First-principles data

r2SCAN meta-GGA gives orthorhombic tungsten(VI) oxide [Pbcn, #60] (+1% strain along [100], no Poisson relaxation) a minimum optical phonon frequency ω<sub>min</sub> at the Γ point (imaginary modes negative) of -35.98 1/cm.

PET-MAD-S 1.6+D3(BJ) (machine-learned potential) predicts that rhombohedral Mg<sub>3</sub>Cd<sub>2</sub>STe<sub>4</sub> [R3m, #160] has a minimum optical phonon frequency ω<sub>min</sub> at the Γ point (imaginary modes negative) of 22.24 1/cm.

HSE06 hybrid DFT predicts that monoclinic Ag<sub>4</sub>SrBa<sub>3</sub>Se<sub>6</sub> [Cm, #8] (ε<sub>biax</sub> = -0.5% in the (100) plane) has a minimum optical phonon frequency ω<sub>min</sub> at the Γ point (imaginary modes negative) of 37.79 1/cm.

DFT (PBEsol) predicts that delafossite LaCuO2 [R-3m] (+2.4% biaxial strain in the (0001) plane, other dimensions held) has a minimum optical phonon frequency ω<sub>min</sub> at the Γ point (imaginary modes negative) of 108.1 1/cm.